Computed values

Compound & System & Theory & Remark & Defect level (+1/-1) above E$_{V}$ of 4H-SiC [eV] & +1/-1 transition level below the CBM of 4H-SiC [eV] & (+1/-1) charge transition level above the VBM of amorphous SiO$_{2}$ [eV] & E$_{CBM}$(a-SiO$_{2}$) − ε(+1/-1) [eV] \\
\hline
interstitial H near the interface of SiO2 on the polar faces of 4H-SiC & 1.0 Å into the 4H-SiC from interface 1, the Si face, (0001), of 4H-SiC against SiO2, bonded to 1 C + 1 Si at charge +1, bonded to 3 Si at charge -1 & HSE & one site in one model; its depth differs with its charge; this method missed its lab check & 1.88 & 1.25 & 4.05 & 3.42 \\